First-principles data

Formula  Space group  System  Functional  Remark  Result
MgZnSe2  P-4m2  I on Se's site, an ordered alloy  r2SCAN+rVV10 with HSE06 band edges + a hydrogenic model with r2SCAN's band mass  the host's gap may be too narrow; this method missed its lab check  transition level above valence band (+1/0) 2.90 eV; transition level below conduction band (+1/0) 0.04 eV
ordered Hf$_{0.5}$Zr$_{0.5}$O$_2$  Pc  Y$_\text{Zr}$ center, total spin moment of 1 μB in the 0 charge state and 0 μB in the -1 charge state  HISS  the same atoms are lower as another defect; the host itself traps this carrier about as well; this method missed its lab check  transition level above valence band (0/-1) 1.08 eV; transition level below conduction band (0/-1) 5.41 eV
GaN (gallium mononitride)  -  N$_\text{i}$-Si$_\text{Ga}$ pair, most stable geometry for each charge state  DFT-HSE06  the pair may not be bound; not checked against measurements  transition level above valence band (+2/+1) 1.02 eV; pressure coefficient of the transition level's height above the valence band (+2/+1) -12 meV/GPa; pressure coefficient of the transition level's depth below the conduction band (+2/+1) 50 meV/GPa
4H-SiC  P63mc  Mg on Si's site next to Mg on Si's site, on the hexagonal site of Si and the quasi-cubic site of Si, net spin 3 μB at charge -1 and 2 μB at charge -2, in a metastable form at charge -2  HISS  the spin is unsure; the pair isn't bound at some charges; this method missed its lab check  transition level above valence band (-1/-2) 1.36 eV; transition level below conduction band (-1/-2) 2.32 eV
ordered Ga$_{0.875}$Al$_{0.125}$As  F$\bar{4}$3m  Ir$_\text{Al}$ center, alloy with ordered site occupancies  DD-RSH-CAM  spin-orbit coupling matters here, and is left out; less sure for a partly filled d or f shell; a lower state may be missing  transition level above valence band (+1/0) 0.65 eV; transition level below conduction band (+1/0) 1.05 eV; transition level above valence band (0/-1) 1.00 eV; transition level below conduction band (0/-1) 0.71 eV
h-BN (monolayer, free-standing), defect: Zr_B  -  -  r2SCAN+rVV10+SOC  such values missed their lab check  transition level above valence band (+1/0) 1.55 eV; transition level relative to the vacuum level (+1/0) -4.49 eV
Si$_2$N$_2$O (disilicon dinitride oxide)  Cmc2$_1$  F$_\text{O}$ center, total magnetic moment 1 μB for q = 0 and 0 μB for q = -1, metastable configuration at q = 0  DFT-HSE06  one charge is never the lowest (negative U); it has rearranged away from the named sites  transition level above valence band (0/-1) 2.99 eV; transition level below conduction band (0/-1) 3.61 eV
rutile (titanium(IV) oxide)  -  Pd$_\text{Ti}$ center, total spin moment of 1 μB in the -1 charge state and 2 μB in the -2 charge state  DD-r2SCAN  depends on the cell's size  transition level above valence band (-1/-2) 2.03 eV; transition level below conduction band (-1/-2) 1.45 eV
zeta-diniobium pentoxide  -  Br$_\text{O}$ center, Wyckoff position 4e, coordinated by 2 Nb at 1.93 Å on average  DFT-HSE06  an unsure finite-size correction; the host's gap is unsure; this method missed its lab check  transition level above valence band (+7/+1) 1.28 eV; transition level below conduction band (+7/+1) 2.80 eV
α-dibismuth tritelluride  -  Pd$_\text{Bi}$ center  DD-RSH-CAM  spin-orbit coupling matters here, and is left out; less sure for a partly filled d or f shell; a charge may not be stable; this method missed its lab check  transition level above valence band (-2/-3) 0.57 eV; transition level below conduction band (-2/-3) 0.12 eV
monoclinic hafnium(IV) oxide  -  Ta$_\text{Hf}$-N$_\text{O}$ pair, O site type: 4 × Hf at mean 2.20 Å, spin polarization 1 μB at q = -1 and 2 μB at q = -2  DFT-r2SCAN  the pair isn't bound at some charges; one charge would lose its carrier to a band; this method missed its lab check  transition level above valence band (-1/-2) 4.68 eV; transition level below conduction band (-1/-2) -0.09 eV
Si (elemental silicon)  -  N$_\text{Si}$-Ge$_\text{Si}$ pair, total spin moment of 1 μB in the 0 charge state and 0 μB in the -1 charge state  DFT-HSE06  -  transition level above valence band (0/-1) 0.88 eV; transition level below conduction band (0/-1) 0.26 eV
Zn4SeS3  P-43m  interstitial W, an ordered alloy  r2SCAN with HSE06 band edges  a lower state may be missing; spin-orbit coupling matters here, and is left out; less sure for a partly filled d or f shell; an unsure finite-size correction; the host's gap may be too narrow  transition level above valence band (+3/+2) 0.96 eV; transition level below conduction band (+3/+2) 2.07 eV
nitrogen substituting for oxygen in amorphous gallium zinc oxide with Ga:Zn = 1:1  -  on a threefold-coordinated O site with Ga neighbors at 1.85, 1.86 and 1.87 Å in the pristine host  DFT-HSE06  a learned potential made the glass; not checked against measurements, and a related check on crystals missed; one site in one model  transition level above valence band (+1/-1) 1.77 eV
C (carbon)  Fd$\bar{3}$m  Mg$_\text{C}$-Ge$_\text{C}$ pair, most stable geometry for each charge state  DD-r2SCAN  -  transition level above valence band (0/-1) 4.59 eV; pressure coefficient of the transition level's height above the valence band (0/-1) 10 meV/GPa; pressure coefficient of the transition level's depth below the conduction band (0/-1) -5 meV/GPa
sapphire (aluminum(III) oxide)  -  Pt$_\text{Al}$ center, total spin moment of 1 μB in the -4 charge state and 0 μB in the -5 charge state  DD-r2SCAN  it has rearranged away from the named sites; one charge is never the lowest (negative U); the same atoms are lower as another defect; an unsure charge correction  transition level above valence band (-4/-5) 7.79 eV; transition level below conduction band (-4/-5) 2.36 eV